Simulation summary

Formula & Space group & Theory & Remark & Mixing energy relative to SiO$_2$ and GeO$_2$ in the P63/mmc structure [meV atom⁻¹] \\
\hline
SiGeO4 & P63mc & rigid-ion Morse (force field) & doubtful: the cell and its end members may not have kept one structure & 6.316 \\